DFT results

r²SCAN+rVV10 run on H-saturated Si(100)-(2×1) dimer surface, one H per dimer atom, reaction Si-H* + Si2Cl6 → Si-Si(SiCl3)Cl2* + HCl (ligand exchange on a hydrogen-ended surface; SiCl3 = trichlorosilyl), 1.18 nm² supercell finished: length of the new Si-Si bond in the product = 2.34 Å
r²SCAN+rVV10 run on 4H-SiC(0001), otherwise H-terminated, reaction SiHCl(g) → SiHCl* (addition to dangling bonds; one Si atom bonds to the bare site) at a bare Si atom, H on an adjacent Si, 0.98 nm² surface cell finished: length of the new Si-Si bond in the product = 2.38 Å
r²SCAN+rVV10 run on Si0.5Ge0.5(100)(2×1) at 1 ML H coverage (one H on each dimer atom), reaction Si-H* + SiMe3(NMe2) → Si-SiMe3* + HNMe2 (SiMe3(NMe2) = (dimethylamino)trimethylsilane), surface cell area 1.22 nm² (remark: one random arrangement of the alloy) finished: length of the new Si-Si bond in the product = 2.36 Å